Calculated properties

Q: What does hybrid DFT (HSE06) give for a neutral H interstitial in MgZnGa2Al2O8 (Imm2) (28-atom cell, from the pure elements)?
A: The formation enthalpy is 3.1 eV.

Q: What does DFT (r2SCAN) give for a neutral Pu vacancy in PuNi2Si2 (I4/mmm) (40-atom cell, from the pure elements) (remark: doubtful: it includes the strain energy of another functional's geometry)?
A: The formation enthalpy is 4.1 eV.

Q: What does DFT (r2SCAN) give for a neutral B vacancy (site 6 of 8) in Fe5Co3B8 (Pm) (32-atom cell, from the pure elements)?
A: The formation enthalpy is 1.0 eV.

Q: What does DFT-PBEsol give for a neutral Sc-on-Al antisite defect (ScAl) in tetragonal ScFeAl2 (P4/mmm, No. 123) (32-site supercell, all Δμ = 0 relative to the elemental phases)?
A: The formation enthalpy is 0.7 eV.

Q: What does PET-OMat-S+D3(BJ) (machine-learned potential) give for a neutral vacant K site (VK) (19-fold site) in orthorhombic KGa3 (F222, No. 22) (24-atom supercell, K-rich conditions)?
A: The formation enthalpy is 1.0 eV.

Task: estimate the DFT (r2SCAN) result for neutral interstitial Bi (Bi_i) in monoclinic Sr4Bi2O (P2_1/m, No. 11) (28-site supercell, all Δμ = 0 relative to the elemental phases).
Answer: formation enthalpy 0.7 eV

Task: estimate the hybrid DFT (HSE06) result for a neutral As vacancy in Fr2GeAs2 (C2/c) (30-atom cell, from the pure elements) (remark: doubtful: it includes the strain energy of another functional's geometry).
Answer: formation enthalpy 1.8 eV

Task: estimate the BLYP result for a neutral vacant Se site (VSe) (next to 2 Mg and 2 Mn) in monoclinic Mg2MnSe3 (Cm, No. 8) (30-site supercell, all Δμ = 0 relative to the elemental phases) (remark: not the ground state; doubtful: it includes the strain energy of another functional's geometry).
Answer: formation enthalpy 4.0 eV

Q: What does OFR2 give for a neutral vacant Pt site (VPt) (10-fold site) in tetragonal Pt5InBi (P4/mmm, No. 123) (28-site supercell, all Δμ = 0 relative to the elemental phases) (remark: doubtful: it includes the strain energy of another functional's geometry)?
A: The formation enthalpy is 0.7 eV.

Task: estimate the DFT-PBEsol result for neutral interstitial Ga (Ga_i) in tetragonal CaPd2GaGe (P4/nmm, No. 129) (30-site supercell, all Δμ = 0 relative to the elemental phases).
Answer: formation enthalpy 1.5 eV

Q: What does hybrid DFT (HSE06) give for a neutral vacant Si site (VSi) (site 2 of 2) in orthorhombic TaTi3Si2Ge2 (Pmm2, No. 25) (32-site supercell, all Δμ = 0 relative to the elemental phases) (remark: doubtful: it includes the strain energy of another functional's geometry)?
A: The formation enthalpy is 2.4 eV.

Q: What does SCAN+rVV10 give for neutral C at an interstitial site (C_i) in monoclinic W5Mo7 (P2/m, No. 10) (24-atom supercell, W-rich conditions) (remark: doubtful: it includes the strain energy of another functional's geometry)?
A: The formation enthalpy is 1.7 eV.